| Formula | Symmetry | System | Functional | Remark | Result | measured |
|---|---|---|---|---|---|---|
| CuHg2InTe4 | Cm | +3.6% biaxial strain in the (010) plane, other dimensions held | MACE-MPA-0 (machine-learned potential) | - | lowest ω_opt(Γ) (< 0 if imaginary) 20.66 cm^-1 | - |
| AgAsSc2Se2 | I-4m2 | +2% axial strain in the [100] direction | optB86b-vdW | - | average volume per atom 27.5 Å³/atom | - |
| BaO6Ta2 | P4/mmm | - | DFT-HSE06 | without LO-TO splitting | ω_max(Γ) 897 cm^-1 | - |
| ordered Ga0.25Al0.75P0.5Sb0.5 | P-4m2 | - | PET-OMat-S (machine-learned potential) | - | K0 61 GPa | - |
| monoclinic Cu2GeS3 | Cc | - | DFT-r2SCAN | - | lattice parameter a 6.423 Å; lattice parameter b 11.21 Å; unit-cell edge length c 6.444 Å; density ρ 4.481 g/cc; average nearest-neighbour interatomic distance 2.247 Å; ∠(a, c) of the conventional cell 109.0 deg | a = 5.3 Å (on the paper's own axes), density 4.36 g/cm³ |
| Cd4Se5TeZn2 | P3m1 | pressure: 0.5 GPa | DFT-PBEsol | - | average volume per atom 26.9 Å³/atom | - |
| Ga5Mg | P-62m | - | AM05 | - | average volume per atom 18.0 Å³/atom | - |
| Mg2Pd3Sb | P-3m1 | - | optB88-vdW | - | computed energy gap 0.00 eV | - |